According to DFT-r2SCAN, the Mn3Fe3Ga2(0 1 0) surface (Pmmm) has a surface energy of 1.89 J/m².

According to r2SCAN+rVV10, the (101) surface of ScSeS (Pnma) has a surface energy of 0.56 J/m².

According to DFT-r2SCAN, the Mg14InBi(10-11) surface (P-6m2) has a surface energy of 0.63 J/m².

At the DFT-r2SCAN level, the (11-20) surface of Sc2Fe3Al (P63/mmc) shows a surface energy of 1.95 J/m².

At the DFT-r2SCAN level, the (110) surface of cubic Li3Bi (Fm-3m) shows a surface energy of 0.52 J/m².

At the DFT-r2SCAN level, the LuThSe2(10-14) surface (R-3m) shows a surface energy of 0.62 J/m².

At the DFT-r2SCAN level, the half-Heusler TiRhSb(3 3 1) surface (remark: may be polar) shows a surface energy of 1.85 J/m².

At the r2SCAN+rVV10 level, the Au2BrCl3(1 1 0) surface (P-1) shows a surface energy of 0.25 J/m².

At the DFT-r2SCAN level, the (100) surface of Mn2CoGe (I-4m2) shows a surface energy of 1.79 J/m².

According to DFT-r2SCAN, the MgHgSn2P4(1 0 0) surface (I-4) has a surface energy of 0.67 J/m².

At the DFT-r2SCAN level, the (22-1) surface of Mn2Fe3 (C2/c) (remark: perhaps lowered by a distortion) shows a surface energy of 1.84 J/m².

According to DFT-r2SCAN, the ZrNiZn4(2 0 1) surface (Pmma) (spin polarization neglected) has a surface energy of 1.59 J/m².

At the r2SCAN+rVV10 level, the pyrite-type MgTe2(2 1 0) surface shows a surface energy of 0.54 J/m².

At the r2SCAN+rVV10 level, the Pb4Se3S(1 1 1) surface (P4/mmm) shows a surface energy of 0.39 J/m².

At the r2SCAN+rVV10 level, the Li5Zr3Se8(02-21) surface (R-3m) shows a surface energy of 0.71 J/m².

At the DFT-r2SCAN level, the (010) surface of CaPrNi2O6 (P21/m) shows a surface energy of 1.41 J/m².

At the DFT-r2SCAN level, the BaScO3(1 0 0) surface (Pm-3m) shows a surface energy of 0.92 J/m².

At the r2SCAN+rVV10 level, the (100) surface of Ca3PN (Pm-3m) (remark: may be polar) shows a surface energy of 1.17 J/m².

According to DFT-r2SCAN, the Fe7Ir(1 0 0) surface (Im-3m) has a surface energy of 2.60 J/m².

At the DFT-r2SCAN level, the α-AlF3(01-12) surface (R-3c) (remark: may be polar) shows a surface energy of 2.73 J/m².

At the DFT-r2SCAN level, the (101) surface of CaTi2N3 (Immm) shows a surface energy of 1.72 J/m².

At the DFT-r2SCAN level, the CuAlTe2(1 1 2) surface (I-42d) (remark: may be polar) shows a surface energy of 0.52 J/m².

According to DFT-r2SCAN, the alpha-Ti3SiC2(20-21) surface has a surface energy of 2.22 J/m².

At the DFT-r2SCAN level, the K2LiGaF6(2 1 0) surface (Fm-3m) shows a surface energy of 0.56 J/m².